Computed values

## Sc_Mo defect in a free-standing 2H-MoS2 monolayer
rev-vdW-DF2 results
remark: not checked against measurements
formation energy for charge state q = 0, with μ_Sc from hexagonal close-packed Sc and μ_Mo from body-centered cubic Mo: 0.53 eV

## an adatom of Cu on free-standing monolayer 2H-MoSe2
rev-vdW-DF2 results
remark: not checked against measurements
ΔHf(q = 0) vs fcc Cu: 2.34 eV

## Si_Se defect in a free-standing 2H-WSe2 monolayer
r2SCAN+rVV10 results
remark: not checked against measurements
formation energy when neutral (from diamond-structure Si and solid Se): 3.16 eV

## vanadium-on-platinum defect in a suspended monolayer of 1T-PtSe2
HSE06 results
remark: a hybrid suits the metal reservoir poorly; not checked against measurements
formation energy when neutral (from bcc V and fcc Pt): -0.73 eV

## C on B's site beside C on N's site in free-standing monolayer h-BN
r2SCAN+rVV10 results
remark: not checked against measurements
formation energy when neutral (from graphite, α-B and N2 gas): 4.95 eV

## Cl on Bi's site in free-standing monolayer BiOCl
HSE06 results
remark: not checked against measurements
defect formation energy in the neutral charge state, with chemical potentials set by Cl2 gas and solid Bi: 5.69 eV

## an adatom of O on free-standing monolayer GaTe
rev-vdW-DF2 results
remark: the same atoms are lower as another defect; not checked against measurements
neutral-state formation energy with gaseous O2 as the reference phase: -0.82 eV

## O on Te's site beside a vacancy of Te in the same plane in free-standing monolayer 2H-MoTe2
r2SCAN+rVV10 results
remark: a lower bound, as the guest's own compounds aren't counted; not checked against measurements
neutral defect formation energy (Mo-rich, O from O2 gas): 0.01 eV
neutral defect formation energy (Te-rich, O from O2 gas): 0.67 eV

## F-adatom defect on free-standing monolayer GeS in the puckered phase
r2SCAN+rVV10 results
remark: not checked against measurements
neutral-state formation energy with gaseous F2 as the reference phase: -2.38 eV

## Cl on Se's site in free-standing monolayer 1T-HfSe2
r2SCAN+rVV10 results
remark: depends on the cell's size; not checked against measurements
defect formation energy in the neutral charge state, with chemical potentials set by Cl2 gas and solid Se: -0.57 eV

## N adsorbed on free-standing monolayer 1T-HfS2
HSE06 results
remark: the same atoms are lower as another defect; not checked against measurements
neutral-state formation energy with gaseous N2 as the reference phase: 3.40 eV

## Ga_W defect in a free-standing 2H-WS2 monolayer
r2SCAN+rVV10 results
remark: a lower bound, as the guest's own compounds aren't counted; not checked against measurements
E_f(q = 0), W-rich, μ_Ga = μ(solid Ga): 4.61 eV
E_f(q = 0), S-rich, μ_Ga = μ(solid Ga): 2.06 eV

## single tungsten atom adsorbed on a suspended WSi2N4 monolayer
r2SCAN+rVV10 results
remark: not checked against measurements
neutral defect formation energy referenced to bcc W: 7.98 eV

## substitutional Sb on the Sn site in a freestanding puckered SnS monolayer
HSE06 results
remark: not checked against measurements
formation energy in the 0 charge state from solid Sb and α-Sn: 1.42 eV

## free-standing 2H-WTe2 monolayer with an adsorbed Te atom
rev-vdW-DF2 results
remark: not checked against measurements
charge-neutral formation energy relative to the elemental solid of Te: 1.19 eV

## Au adsorbed on free-standing monolayer 1T-SnS2
rev-vdW-DF2 results
remark: not checked against measurements
ΔHf(q = 0) vs fcc Au: 1.35 eV